Calculated properties

r2SCAN+rVV10 gives MgCoS₂ in P2₁/c a net moment of 0.0 μB per atom. r2SCAN gives NaAgF₂ in P3m1 an energy of formation of -2.0 eV per atom. r2SCAN gives Sr₂ZnSiS₅ in Pnma a net moment of 0.0 μB per atom. r2SCAN gives Ga₄As₃P in P4̄3m a volume of 22 Å³ per atom. r2SCAN+rVV10 predicts that LuVBi₂ in P3m1 has a volume of 27 Å³ per atom. r2SCAN predicts that the (100) surface plane of Pt₂Al₃Si in P4/nmm has a work function of 4.6 eV. r2SCAN+U predicts that RaLaV2O6 in P4/nmm has a net moment of 0.0 μB per atom. r2SCAN+U predicts that Ni₂FeCrO₅ in C2/m has an energy of formation of -1.7 eV per atom. r2SCAN+rVV10 gives Cu₄WSe₅ in C222₁ an energy of formation of -0.2 eV per atom. r2SCAN+rVV10 gives LaSc₂NbS₆ in R3̄m a largest atomic moment of 0.79 μB, a magnetisation of 0.00 T and a lead of parallel spins over the best other order of -11 meV per magnetic atom. r2SCAN+U predicts that CuCo₂FeO₅ in P2₁ (remark: the magnetic order is undecided) has a net moment of 0.3 μB per atom. r2SCAN gives CeY₂Fe₉ in R3̄m a net moment of 1.5 μB per atom. r2SCAN predicts that GaSi3 in Cmce has a volume of 20 Å³ per atom. r2SCAN predicts that Zr₄Sb₂O₁₁ in C2/c has a net moment of 0.0 μB per atom. r2SCAN predicts that CoMnGaCrN4 in P3m1 has a net moment of 0.0 μB per atom. r2SCAN+rVV10 gives Pt₄CuSb₃ in R3̄m an energy of formation of -0.3 eV per atom.